DD-PBE0 on HSE06 geometries run on 3C-SiC (F-43m, No. 216), F_{C} defect, 3C polytype, charge +2, spin 1/2, about C3v symmetry, nucleus: C with 4 Si at 1.88 to 1.89 Å, 3.57 Å from the atom with the most spin, mean of 3 alike (remark: probably depends on the cell's size) finished: ¹³C Fermi contact term a = 10.2 MHz, ¹³C anisotropic hyperfine parameter b (A∥ = a + 2b) = 0.07 MHz, Voronoi spin population of the atom = 0.001 electrons